Calculated properties

a mean-field microkinetic model on optB88-vdW//rev-vdW-DF2 (worse than guessing on published processes) gives thermal ALD of Ru on Ru(0001) from Ru(CH2CHCH2)2(cod), then HCOOH (doses: 10 Pa for 2 s then 100 Pa for 10 s, with 5 s purges, cod: 1,5-cyclooctadiene) (remark: this model missed its lab check; the model has no sink for the precursor's carbon, so any that stays limits growth; self-limited growth) a net Ru GPC at 400 °C of 1.2 atoms/nm².